- Ge3Si (space group P-3m1): PBEsol ΔHf 0.02 eV atom⁻¹